When C26H26S2 (space group P-1) (at 3 GPa) is calculated with HSE06+D3(BJ) (remark: doubtful: the cell isn't fully relaxed), the theoretical band gap is 2.90 eV.
When orthorhombic RuCu3Al8 (space group C222) is calculated with r2SCAN meta-GGA, the formation energy is -0.23 eV per atom.
When tetragonal Pt2Ni9Ge (space group P4/mmm) is calculated with DFT (PBEsol), the density of states within about 0.4 eV of the Fermi level is 1.387 states/eV per atom, the spin polarisation near the Fermi level is -31.52 % and the largest spin moment on one atom is 0.655 μB.
When monoclinic Y4GaAlN6 (space group C2/m) is calculated with r2SCAN meta-GGA, the mean electron effective mass is 0.35 electron masses.